Simulation summary

crystal; space group; case; functional; remark; result
O6SiSnZn2; R3, no. 146; -; HSE06; without LO-TO splitting; highest Γ-point phonon frequency 718 cm-1
AgBa6Pt; Amm2, no. 38; keeping the Ca6PtAg lattice; r²SCAN; -; mean density of states in a window of roughly ±0.2 eV centred on E_F 0.948 states/eV per atom
CdHgZn2S4; Cm; -0.75% uniaxial strain along [010]; PBEsol; without LO-TO splitting; highest Γ-point phonon frequency 318 cm-1
CdGe2I6; C2/m; -; rVV10; -; E_f -0.78 eV per atom
SiSSe; C2/m; -4.5% biaxial strain in the (001) plane; r2SCAN+D3(BJ); -; volume per atom 24.1 Å³/atom
YSc5C4; C2/m; -; HISS; -; calculated bandgap energy 0.00 eV
Li3MgSc8; Cm, no. 8; -; r2SCAN+D3(BJ); -; mean density of states in a window of roughly ±0.4 eV centred on E_F 1.242 states/eV per atom
AgCu; I41/amd, no. 141; -; LDA; -; c44 65.00 GPa
Hf3ZrC2N2; P4mm; on the lattice of Hf3TiC2N2; BEEF-vdW; -; mean density of states in a window of roughly ±0.2 eV centred on E_F 0.196 states/eV per atom
SbPO4; Cmcm; -; r²SCAN; -; "lowest optical phonon frequency at Γ (imaginary shown as negative) -31.59 cm-1; ε_∞ (isotropic average) 3.665; polarization-averaged long-wavelength refractive index 1.915"
Sr4Zn; I4/m, no. 87; -; PBEsol; -; "c33 36.82 GPa; c44 10.95 GPa; Poisson's ratio from the Hill-averaged bulk and shear moduli 0.315"
infinite-layer CaCuO2; -; -0.8% biaxial strain parallel to (110); MS-PBEl; -; "mean density of states in a window of roughly ±0.2 eV centred on E_F 0.173 states/eV per atom; average v_F 6.885 10⁵ m/s; E(ε) − E(0) 1.556 meV per atom; average in-plane stress (tensile positive) -2.214 GPa"
GaAl2Ge; R3m; -; r²SCAN; -; E_f 0.11 eV per atom
Bi3Ca2Cd2K4Sb; Fmm2, no. 42; -; LDA; -; volume per atom 33.2 Å³/atom
CrCuTe4; P2/m, no. 10; +3% biaxial strain parallel to (100); HSE06; -; calculated bandgap energy 0.00 eV
GeMgN2; P3m1, no. 156; -; PET-MAD-S 1.6 (machine-learned potential); -; lowest optical phonon frequency at Γ (imaginary shown as negative) 171.8 cm-1
HfN4RuZr2; P-6m2, no. 187; -; r²SCAN; -; calculated bandgap energy 0.00 eV
Br6CaInMgNa; R3, no. 146; -; r²SCAN; -; calculated bandgap energy 3.52 eV
ScAlN2; P4/mmm; at 8 GPa; HSE06; -; calculated minimum direct band gap 1.739 eV
SrYAl4; I-4m2; -; HSE06; -; E_f -0.32 eV per atom
Co3Pt; Pm-3m, no. 221; -; HSE06; doubtful: the cell isn't fully relaxed; volume per atom 12.7 Å³/atom
GeRu4Zn2Zr; P4/mmm, no. 123; -; r²SCAN; -; room-temperature resistivity 24.2 μΩ·cm
NiAs-type IrSn; -; +0.5% biaxial strain parallel to (11-20); HSE06; -; calculated bandgap energy 0.00 eV
CuGe2IrMg4; P-6m2, no. 187; -; PBEsol; -; B_0 87 GPa